DFT results

Ta₃Ti₂C₅ (R3̄m, rhombohedral), neutral vacancy on the Ta sublattice (site 2 of 2), 40-site supercell, all Δμ = 0 relative to the elemental phases by r2SCAN+SOC (remark: doubtful: it includes the strain energy of another functional's geometry) -> E_form 3.98 eV
Ta₂Nb₄As₃P₃ (P1, triclinic), Zr-on-Nb substitution (site 3 of 4), 1/16 substitution by r2SCAN meta-GGA -> substitution energy E_sub -0.51 eV